Q: What does DFT (r2SCAN) give for the (100) surface of MgCoIn [P42/mmc]?
A: The electron work function is 3.75 eV.

Task: estimate the DFT (r2SCAN) result for YMgAlB6(211) [#51].
Answer: electron work function 3.89 eV

Task: estimate the DFT (r2SCAN) result for Mn4GeSi3(100) [#4].
Answer: electron work function 4.43 eV

Q: What does DFT (r2SCAN) give for Mo4RuSi3(321) [#140]?
A: The electron work function is 4.48 eV.

Task: estimate the DFT (r2SCAN) result for La5AuTe4(110) [#139].
Answer: electron work function 2.83 eV

Task: estimate the r²SCAN+D4 result for PtAu4H(0001) [#166].
Answer: electron work function 5.29 eV

Q: What does DFT (r2SCAN) give for Sc3AsSe2(01-12) [#166]?
A: The electron work function is 3.65 eV.

Q: What does DFT (r2SCAN) give for Re3Ni(20-21) [#194] (no spin)?
A: The electron work function is 5.07 eV.

Task: estimate the r²SCAN+rVV10 result for the (103) surface of TaWSi4 [P4/mmm].
Answer: electron work function 4.42 eV

Q: What does DFT (r2SCAN) give for Nb3Mo4(01-12) [#166]?
A: The electron work function is 3.59 eV.

Q: What does DFT (r2SCAN) give for ZnSc8Ti9N18(2-1-14) [#162]?
A: The electron work function is 2.53 eV.

Q: What does DFT (r2SCAN) give for the (114) surface of Ni3CdZn2Al12 [I41/amd] (no spin)?
A: The electron work function is 4.40 eV.

Task: estimate the DFT (r2SCAN) result for Ca6Ta7N14(2-1-13) [#148].
Answer: electron work function 2.59 eV

Q: What does DFT (r2SCAN) give for Hf2Mo3Si(21-30) [#194]?
A: The electron work function is 3.80 eV.

Q: What does DFT (r2SCAN) give for CaZn2In2(110) [#139]?
A: The electron work function is 3.73 eV.

Q: What does DFT (r2SCAN) give for Li2CdAl(110) [#216]?
A: The electron work function is 4.00 eV.

Q: What does DFT (r2SCAN) give for thorium disilicide(10-10) [#191]?
A: The electron work function is 4.39 eV.

Task: estimate the r²SCAN+rVV10 result for KBaCu2Sb2(021) [#58].
Answer: electron work function 3.79 eV

Task: estimate the DFT (r2SCAN) result for PdCuGe(30-32) [#189].
Answer: electron work function 4.67 eV

Task: estimate the DFT-PBEsol result for Ac2InGe2(310) [#127].
Answer: electron work function 3.21 eV

Q: What does r²SCAN+rVV10 give for YPdSi2(041) [#63]?
A: The electron work function is 4.40 eV.

Task: estimate the r²SCAN+D4 result for TaW6(11-20) [#166].
Answer: electron work function 4.81 eV

Q: What does r²SCAN+D4 give for the (01-13) surface of hexagonal Sb2Te [P-3m1]?
A: The electron work function is 4.32 eV.

Q: What does DFT (r2SCAN) give for the (110) surface of NdNiGe2 [Cmcm] (no spin)?
A: The electron work function is 3.15 eV.